DFT-r2SCAN run on BeCdZnTe2Se (space group C2) finished: lowest zone-center optical phonon frequency (negative if imaginary) = 45.43 1/cm, average high-frequency dielectric constant = 7.141, n∞ (orientational average) = 2.672
DFT-PBEsol run on Hf2V3Co (space group #166), uniaxial strain ε = +1% along [11-20] finished: lowest zone-center optical phonon frequency (negative if imaginary) = 106.8 1/cm
DFT-r2SCAN run on Sr4ZnIn (space group P4/mmm), +2.4% uniaxial strain along [001] finished: lowest zone-center optical phonon frequency (negative if imaginary) = 31.06 1/cm
EAM (force field) run on Ti2WNi (space group Fm-3m) finished: lowest zone-center optical phonon frequency (negative if imaginary) = 174.4 1/cm
DFT-PBEsol run on LaAlTa2O8 (space group #65) finished: lowest zone-center optical phonon frequency (negative if imaginary) = -214.5 1/cm, average high-frequency dielectric constant = 4.874, n∞ (orientational average) = 2.208
DFT-r2SCAN run on NbHfCN (space group #160) finished: lowest zone-center optical phonon frequency (negative if imaginary) = 132.9 1/cm
PET-OMAD-S (machine-learned potential) run on B2NP (space group #31) finished: lowest zone-center optical phonon frequency (negative if imaginary) = 230.9 1/cm
DFT-r2SCAN run on WGe5C6 (space group C222), on the lattice of WSi5C6 finished: lowest zone-center optical phonon frequency (negative if imaginary) = 131.2 1/cm
SevenNet-l3i5 (machine-learned potential) run on BaPdTe2 (space group #119) finished: lowest zone-center optical phonon frequency (negative if imaginary) = 37.17 1/cm
PET-OMat-S (machine-learned potential) run on WCo2 (space group #71) finished: lowest zone-center optical phonon frequency (negative if imaginary) = 134.5 1/cm
SevenNet-l3i5 (machine-learned potential) run on ScTaB4 (space group #71) finished: lowest zone-center optical phonon frequency (negative if imaginary) = 171.4 1/cm
DFT-r2SCAN run on ordered Ca2Pd2Zn0.5Hg0.5 (space group #12) finished: lowest zone-center optical phonon frequency (negative if imaginary) = 44.33 1/cm